Simulation summary

When dicarbonyl(cyclopentadienyl)(ethyl)ruthenium adsorbed on a full inhibitor layer of bis(dimethylamino)dimethylsilane (bound by SiMe2(NMe2)2 → SiC4H12N* + C2H6N*; 1.1 per nm²) on TiN(100) (clean surface) (slab cell with a surface area of 1.78 nm²) is calculated with rev-vdW-DF2//r2SCAN+rVV10 (remark: not checked against measurements; its electronic state is in doubt), the energy of molecular adsorption, with negative values meaning bound is -0.66 eV. We ran rev-vdW-DF2//r2SCAN+rVV10 on H2 adsorbed on hydroxylated monoclinic ZrO2(-111), with 4.5 bridging OH per nm², carrying the product of O-H* + Mo(NtBu)2(NMe2)2 → O-Mo(NtBu)2(NMe2)* + HNMe2 (1.33 nm² cell) (remark: not checked against measurements) and found that its energy of molecular adsorption, with negative values meaning bound is -0.09 eV. We ran optB88-vdW//r2SCAN+rVV10 on trimethylgallium adsorbed on a full inhibitor layer of (dimethylamino)trimethylsilane (bound by SiMe3(NMe2) + H* → SiC3H9* + C2H7N; 2.5 per nm²), less one molecule per cell, on amorphous HfO2 with 6.7 OH per nm² (1.19 nm² cell) (remark: not checked against measurements; one patch of a glass that a learned potential made) and found that its energy of molecular adsorption, with negative values meaning bound is -1.12 eV. We ran ωB97M-V//r2SCAN+rVV10 on (cyclopentadienyl)tris(dimethylamido)hafnium adsorbed on a full inhibitor layer of octylphosphonic acid (bound by OctPO3H2 + OH* → PC8H18O3* + H2O; 4.1 per nm²) on a-SiO2 (4.1 OH/nm²) (slab cell with a surface area of 1.45 nm²) (remark: not checked against measurements; one patch of a glass that a learned potential made; the slab has a lower form) and found that its energy of molecular adsorption, with negative values meaning bound is -0.79 eV. We ran rev-vdW-DF2//r2SCAN+rVV10 on (tert-butylimido)tris(dimethylamido)tantalum adsorbed on pristine Cu(111) (slab cell with a surface area of 1.48 nm²) (remark: this method missed its lab check on desorption) and found that its energy of molecular adsorption, with negative values meaning bound is -1.40 eV. When MoO2Cl2 adsorbed on a full inhibitor layer of trimethoxy(phenyl)silane (bound by SiPh(OMe)3 + H* → SiC8H11O2* + CH4O; 1.8 per nm²) on a-Al2O3 (7.2 OH/nm²) (slab cell with a surface area of 1.11 nm²) is calculated with ωB97M-V//r2SCAN+rVV10 (remark: not checked against measurements; one patch of a glass that a learned potential made; the slab has a lower form), the energy of molecular adsorption, with negative values meaning bound is -0.88 eV. We ran r2SCAN+rVV10 on Mo(CO)6 adsorbed on a full inhibitor layer of 3-hexyne (bound by hexyne → C6H9* + ½ H2; 3.3 per nm²) on pristine Mo(110) (slab cell with a surface area of 1.54 nm²) (remark: not checked against measurements) and found that its energy of molecular adsorption, with negative values meaning bound is -0.48 eV. We ran optB88-vdW//r2SCAN+rVV10 on tris(dimethylamino)silane adsorbed on a full inhibitor layer of butanethiol (bound by BuSH → C4H9S* + ½ H2; 6.1 per nm²) on pristine W(110) (slab cell with a surface area of 1.48 nm²) (remark: not checked against measurements) and found that its energy of molecular adsorption, with negative values meaning bound is -0.64 eV. When bis(ethylcyclopentadienyl)ruthenium adsorbed on a full inhibitor layer of (3-aminopropyl)triethoxysilane (bound by APTES → SiC9H22NO3* + ½ H2; 1.3 per nm²) on pristine Ru(0001) (slab cell with a surface area of 1.57 nm²) is calculated with rev-vdW-DF2//r2SCAN+rVV10 (remark: not checked against measurements), the energy of molecular adsorption, with negative values meaning bound is -0.82 eV. We ran r2SCAN+rVV10 on bis(acetylacetonato)dicarbonylruthenium adsorbed on H-terminated Si(100)-(2×1), one H per surface dimer atom (slab cell with a surface area of 2.36 nm²) (remark: not checked against measurements) and found that its energy of molecular adsorption, with negative values meaning bound is -0.58 eV. We ran HSE06-D3(BJ)//r2SCAN+rVV10 on H2 adsorbed on amorphous TiO2 with 4.1 OH per nm², carrying the product of O-H* + Ru(chd)(CO)3 → O-Ru(CO)3(chd·H)* (1.46 nm² cell) (remark: not checked against measurements; one patch of a glass that a learned potential made) and found that its energy of molecular adsorption, with negative values meaning bound is -0.15 eV. We ran rev-vdW-DF2//r2SCAN+rVV10 on HfCl4 adsorbed on a full inhibitor layer of pyridine (bound by pyridine → pyridine*; 1.9 per nm²) on non-crystalline RuO2 skin on Ru(0001) carrying 3.8 OH groups per nm² (native oxide of ruthenium, modelled) (slab cell with a surface area of 1.57 nm²) (remark: not checked against measurements; its electronic state is in doubt; one patch of a glass that a learned potential made; the reference layer relaxed to a lower form) and found that its energy of molecular adsorption, with negative values meaning bound is -2.50 eV. We ran r2SCAN+rVV10 on RuO4 adsorbed on GaN(0001) with 0.75 ML OH + 0.25 ML H2O on the surface Ga atoms (slab cell with a surface area of 1.05 nm²) (remark: not checked against measurements; the polar slab has an unscreened field; the slab has a lower form) and found that its energy of molecular adsorption, with negative values meaning bound is -0.47 eV. When bis(ethylcyclopentadienyl)ruthenium adsorbed on a full inhibitor layer of butylphosphonic acid (bound by BuPO3H2 → PC4H10O3* + ½ H2; 5.4 per nm²) on pristine Co(0001) (slab cell with a surface area of 1.47 nm²) is calculated with r2SCAN+rVV10 (remark: not checked against measurements), the energy of molecular adsorption, with negative values meaning bound is -0.49 eV. We ran optB88-vdW//r2SCAN+rVV10 on tetrakis(dimethylamido)hafnium adsorbed on a full inhibitor layer of aniline (bound by aniline + OH* → C6H6N* + H2O; 4.9 per nm²) on hydroxylated wurtzite ZnO(0001), with 5.6 bridging OH per nm² (1.44 nm² cell) (remark: not checked against measurements; the polar slab has an unscreened field) and found that its energy of molecular adsorption, with negative values meaning bound is -0.88 eV. When HfCl4 adsorbed on a full inhibitor layer of (dimethylamino)trimethylsilane (bound by SiMe3(NMe2) → SiC5H14N* + H*; 2.7 per nm²) on CoSi2(111) (bare, Si-Co-Si termination) (slab cell with a surface area of 1.10 nm²) is calculated with optB88-vdW//r2SCAN+rVV10 (remark: not checked against measurements), the energy of molecular adsorption, with negative values meaning bound is -0.49 eV. We ran rev-vdW-DF2//r2SCAN+rVV10 on tetrakis(dimethylamido)hafnium adsorbed on a full inhibitor layer of pinacolborane (bound by HBpin + H* → BC6H12O2* + H2; 1.7 per nm²) on amorphous Si3N4 with surface densities of 4.3 NH2 and 4.3 NH per nm² (slab cell with a surface area of 1.16 nm²) (remark: not checked against measurements; one patch of a glass that a learned potential made; the slab has a lower form) and found that its energy of molecular adsorption, with negative values meaning bound is -0.75 eV. We ran rev-vdW-DF2//r2SCAN+rVV10 on bis(ethylcyclopentadienyl)ruthenium adsorbed on a full inhibitor layer of butanethiol (bound by BuSH → C4H9S* + H*; 4.4 per nm²), less one molecule per cell, on clean NiSi(010) (Pnma setting, b the shortest axis) (slab cell with a surface area of 1.13 nm²) (remark: not checked against measurements; a better pose may have been missed; the reference layer relaxed to a lower form; the slab has a lower form) and found that its energy of molecular adsorption, with negative values meaning bound is -0.57 eV.